r2SCAN+rVV10 with HSE06 band edges run on rhombohedral ScSb₃Te₆ (space group R-3m), antimony-on-tellurium antisite defect, Wyckoff 6c, x = 0, y = 0, z = 0.21 finished: number of unpaired electrons in the 0 charge state = 1, number of unpaired electrons in the -1 charge state = 0.00
r2SCAN+rVV10 with HSE06 band edges run on olivine-type Ca₂SiSe₄, silicon-on-selenium antisite defect, on the 8d position, fractional coordinates 0.17, 0.54, 0.26 (remark: further charges may be stable) finished: number of unpaired electrons in the +4 charge state = 0.00, number of unpaired electrons in the +2 charge state = 0.00, number of unpaired electrons in the +1 charge state = 1, number of unpaired electrons in the 0 charge state = 2, number of unpaired electrons in the -1 charge state = 1, number of unpaired electrons in the -2 charge state = 0.00
r²SCAN run on orthorhombic disilicon dinitride oxide (space group Cmc2₁), carbon replacing nitrogen complexed with an oxygen monovacancy finished: (+2/+1) CTL above the VBM = -0.04 eV, (+1/0) CTL above the VBM = 1.16 eV, (0/-1) CTL above the VBM = 2.07 eV, (-1/-2) CTL above the VBM = 5.68 eV
r2SCAN+rVV10 run on tetragonal Al₂GeTe (space group I-42d), (101) surface plane, half a plane of Al termination above Te finished: theoretical forbidden gap width at the crystal surface = 0.58 eV
r2SCAN+rVV10 run on C6H16Ag2Cl4N2 (space group P21/c), (001) surface, ending in Cl over H finished: surface energy γ = 0.25 J/m²
r²SCAN run on orthorhombic GaPtNd (space group Pnma), (001) surface plane, Nd termination above Pt finished: tensile surface stress τ averaged over in-plane directions = 2.1 N/m
r²SCAN run on orthorhombic V₂TaMnO₈ (space group Cmmm), (010) surface plane, 2 O termination above MnTaV₂O₄ finished: sphere-integrated magnetic moment of the topmost manganese atoms = 3.87 Bohr magnetons
r²SCAN run on orthorhombic Ti₃ScN₄ (space group Cmmm), (110) surface plane, half a plane of ScTi termination above 2 N finished: Δz of surface Sc (positive away from the slab center) = -0.12 Å, Δz of surface Ti (positive away from the slab center) = -0.37 Å
r²SCAN run on monoclinic Nb₃CaO₈ (space group Cm), (001) surface plane, O termination above 2 O finished: work function = 2.73 eV
HSE run on YAG (yttrium aluminum garnet), tantalum replacing aluminum, 16a (0, 0, 0) finished: E_ZPL (hole capture, initial charge +1) = 4.56 eV, relaxation energy for hole capture in charge state +1 = 1.14 eV, average phonon energy for hole capture in charge state +1 = 85 meV, Huang–Rhys factor (lower bound) for hole capture in the +1 charge state = 13.5, classical barrier ΔE_b for non-radiative hole capture in the +1 charge state = 2.55 eV, luminescence peak if a centre of charge +1 captures a hole radiatively = 3.41 eV
r2SCAN+rVV10 run on triclinic PtPS₄ (space group P-1), (110) surface plane, S termination above S and S finished: work function = 6.10 eV
r²SCAN run on HfGe2O6 (space group C2/c), (11-1) surface, ending in O over Ge, from the bulk band edges finished: electron affinity = 3.89 eV
r2SCAN+rVV10 run on Pb₀.₈₆₇Zn₀.₁₃₃Se (space group Fm-3m), configurationally random alloy finished: mean atomic volume = 28.2 Å^3/atom
r2SCAN with HSE06 band edges run on calcium metasilicate-walstromite, silicon monovacancy, 2i site, fractional coordinates 0.27, 0.77, 0.98, growth regime where this defect forms most readily (remark: further charges may be stable) finished: formation energy in the +2 charge state with the Fermi level at the valence band maximum = 1.76 eV, formation energy in the +1 charge state with the Fermi level at the valence band maximum = 2.81 eV, formation energy in the 0 charge state with the Fermi level at the valence band maximum = 4.22 eV, formation energy in the -1 charge state with the Fermi level at the valence band maximum = 6.73 eV, formation energy in the -2 charge state with the Fermi level at the valence band maximum = 10.39 eV, formation energy in the -3 charge state with the Fermi level at the valence band maximum = 14.52 eV
r²SCAN run on GaAl7O12 (space group R-3) finished: energy above the convex hull = 8 meV/atom, cohesive energy per atom = 6.25 eV per atom, mass density = 4.33 g cm⁻³
HSE run on orthorhombic V₂AuS₄ (space group Imm2), (031) surface plane, V termination above S and S, from the bulk band edges finished: electron affinity = 5.26 eV
HSE run on hexagonal lanthana, nitrogen replacing oxygen complexed with a lanthanum monovacancy finished: total spin moment for q = +2 = 0 Bohr magnetons, total spin moment for q = +1 = 1 Bohr magnetons, total spin moment for q = -3 = 1 Bohr magnetons, total spin moment for q = -4 = 0 Bohr magnetons
PBE0 run on monoclinic hafnia, silicon replacing hafnium complexed with the nitrogen interstitial (remark: N_i can rearrange into a lower defect) finished: binding energy of the complex ((Si_Hf-Nᵢ)⁺³ formed from Si_Hf⁰ + Nᵢ⁺³, energy cost of separating the pair) = 2.66 eV, binding energy of the complex ((Si_Hf-Nᵢ)⁺² formed from Si_Hf⁰ + Nᵢ⁺², energy cost of separating the pair) = 2.00 eV, binding energy of the complex ((Si_Hf-Nᵢ)⁺¹ formed from Si_Hf⁰ + Nᵢ⁺¹, energy cost of separating the pair) = 1.65 eV, binding energy of the complex ((Si_Hf-Nᵢ)⁻¹ formed from Si_Hf⁰ + Nᵢ⁻¹, energy cost of separating the pair) = 1.45 eV
r²SCAN run on monoclinic GaBi₂O₅ (space group C2/c), (20-1) surface plane, O termination above O and Bi finished: surface energy γ = 0.56 J/m²
r²SCAN run on rhombohedral Al₄Hf₂C₅ (space group R-3m) finished: Fermi-level density of states g(E_F) in the presence of SOC = 0.16 per eV per atom, cohesive energy E_c including the spin-orbit interaction = 6.39 eV per atom
HSE run on CaMg(AsO4)F (space group C2/c), Al on Mg's site finished: (+1/-1) CTL above the VBM = 5.17 eV, (+1/-1) CTL below the CBM = 1.15 eV
r²SCAN run on TeOF2 (space group P21), neutral F vacancy, site 2a at 0.28 0.38 0.58, F-rich finished: formation energy without structural relaxation = 4.27 eV, total moment difference (final − initial) = 1 Bohr magnetons
r2SCAN+U run on Ni0.5Cu0.5WO4 (space group P2/c), random alloy finished: mean atomic volume = 10.8 Å^3/atom
HSE run on cubic Zn₄Se₃S (space group P-43m), (110) surface plane, Zn₂Se₂ termination above Zn₂SeS, from the bulk band edges finished: valence band maximum below the vacuum level = 6.43 eV